With a mean-field microkinetic model on rev-vdW-DF2 (worse than guessing on published processes), we obtain for the Mo(C6H6)(CO)3/NH3 thermal ALD process for Mo on Mo(110) (doses: 10 Pa for 2 s then 100 Pa for 10 s, with 5 s purges) (remark: this model missed its lab check; the model has no sink for the precursor's carbon, so any that stays limits growth; no growth of Mo, with solid MoC favoured; that may be false, as this functional puts deposition too far uphill; the lack of growth may be false, as a ligand can't leave in the model) a net growth per cycle of molybdenum at a deposition temperature of 100 °C of 0.00 atoms/nm².